C8H7BrN4 [Pca21]; r²SCAN+rVV10; c-axis hole effective mass: 3.0 m0; effective mass of holes in the b direction: 22 m0
C4H6O2N2 [Pc]; r²SCAN+rVV10; hole effective mass m_h* at 5° from [001]: 1.8 m0; effective mass of holes in the b direction: 6.5 m0; hole mass 5° off the bc-plane normal: 14 m0
BiAgP2O7 [P21/c]; r²SCAN; m*_h (21° off [101]): 8.9 m0; effective mass of holes in the b direction: 16 m0; m_h at 22° to [100]: 32 m0
BaPdSe2O6 [C2/c]; r²SCAN; m_h at 28° to [100]: 1.5 m0; effective mass of holes in the b direction: 2.7 m0; hole effective mass m_h* at 28° from the (001) normal: 3.3 m0
Fe2LiRbCl6 [P1]; r²SCAN+U+rVV10; m_h at 8° to [100]: 4.9 m0; hole effective mass m_h* at 17° from [001]: 18 m0; hole effective mass at 17° from the normal to the ac plane: 45 m0
V2MgO4 [I41/a]; r²SCAN+U; in-plane (ab) hole effective mass: 4.0 m0; c-axis hole effective mass: 13 m0
C9H14CdKN3O10 [P-1]; r²SCAN+rVV10; hole effective mass at 9° from the normal to the ac plane: 14 m0
C22H20Ag2F6N4O6S2 [P-1]; r²SCAN+rVV10; hole effective mass m_h* at 7° from [001]: 14 m0
C7H3ClN4 [P21/c]; r²SCAN+rVV10; m*_h (18° off [101]): 1.5 m0; effective mass of holes in the b direction: 3.7 m0; m_h at 22° to [100]: 13 m0
Tl2KCsI4 [P2/m]; r²SCAN+rVV10; hole mass 9° off the bc-plane normal: 1.8 m0; effective mass of holes in the b direction: 1.8 m0; hole effective mass m_h* at 9° from [001]: 2.1 m0
TiO5S [Pnma]; r²SCAN; effective mass of holes in the b direction: 0.74 m0; c-axis hole effective mass: 9.5 m0; a-axis hole effective mass: 14 m0
Ba2V2O7 [P-1]; r²SCAN; hole effective mass at 3° from the normal to the ac plane: 11 m0; m_h at 25° to [100]: 27 m0; hole effective mass m_h* at 26° from the (001) normal: 47 m0